Calculated properties

According to r2SCAN, CaPdAs (No. 194) has an intraband plasma frequency of 5.01 eV, a root-mean-square Fermi velocity of 5.08 ×10⁵ m/s, a product of resistivity and mean free path of 13.0 ×10⁻¹⁶ Ω m², a smallest intraband plasma frequency of 2.23 eV, a largest principal plasma frequency of 5.93 eV and a product of resistivity and electron mean free path along the most favourable axis of 10.4 ×10⁻¹⁶ Ω m².
According to r2SCAN, LaY₂Ag₂ (No. 63) has an intraband plasma frequency of 3.19 eV, a root-mean-square Fermi velocity of 3.57 ×10⁵ m/s, a product of resistivity and mean free path of 18.6 ×10⁻¹⁶ Ω m², a smallest intraband plasma frequency of 2.06 eV, a largest principal plasma frequency of 3.68 eV and a product of resistivity and electron mean free path along the most favourable axis of 13.2 ×10⁻¹⁶ Ω m².
According to r2SCAN, GdMo₄C₄ (No. 87) has an intraband plasma frequency of 3.36 eV, a root-mean-square Fermi velocity of 3.28 ×10⁵ m/s, a product of resistivity and mean free path of 15.4 ×10⁻¹⁶ Ω m², a smallest intraband plasma frequency of 2.98 eV, a largest principal plasma frequency of 4.02 eV and a product of resistivity and electron mean free path along the most favourable axis of 11.4 ×10⁻¹⁶ Ω m².
At the r2SCAN level, ScPd₅Ga (No. 123) shows an intraband plasma frequency of 4.45 eV, a root-mean-square Fermi velocity of 5.73 ×10⁵ m/s, a product of resistivity and mean free path of 15.5 ×10⁻¹⁶ Ω m², a smallest intraband plasma frequency of 4.41 eV, a largest principal plasma frequency of 4.53 eV and a product of resistivity and electron mean free path along the most favourable axis of 14.5 ×10⁻¹⁶ Ω m².
At the r2SCAN+rVV10 level, La₈Bi₃AsTe₄ (No. 166) shows an intraband plasma frequency of 3.20 eV, a root-mean-square Fermi velocity of 5.48 ×10⁵ m/s, a product of resistivity and mean free path of 27.5 ×10⁻¹⁶ Ω m², a smallest intraband plasma frequency of 3.18 eV, a largest principal plasma frequency of 3.25 eV and a product of resistivity and electron mean free path along the most favourable axis of 27.0 ×10⁻¹⁶ Ω m².
According to r2SCAN, MgPd₆Sn (No. 123) has an intraband plasma frequency of 4.51 eV, a root-mean-square Fermi velocity of 4.12 ×10⁵ m/s, a product of resistivity and mean free path of 11.7 ×10⁻¹⁶ Ω m², a smallest intraband plasma frequency of 4.44 eV, a largest principal plasma frequency of 4.63 eV and a product of resistivity and electron mean free path along the most favourable axis of 11.7 ×10⁻¹⁶ Ω m².
At the r2SCAN level, CeCr2Si2C (P4/mmm) shows an intraband plasma frequency of 2.68 eV, a root-mean-square Fermi velocity of 2.30 ×10⁵ m/s, a product of resistivity and mean free path of 17.1 ×10⁻¹⁶ Ω m², a smallest intraband plasma frequency of 2.39 eV, a largest principal plasma frequency of 2.82 eV and a product of resistivity and electron mean free path along the most favourable axis of 15.5 ×10⁻¹⁶ Ω m².
At the r2SCAN level, Sr7Ag2Au2 (Imm2) shows an intraband plasma frequency of 2.55 eV, a root-mean-square Fermi velocity of 3.88 ×10⁵ m/s, a product of resistivity and mean free path of 31.4 ×10⁻¹⁶ Ω m², a smallest intraband plasma frequency of 2.40 eV, a largest principal plasma frequency of 2.64 eV and a product of resistivity and electron mean free path along the most favourable axis of 28.8 ×10⁻¹⁶ Ω m².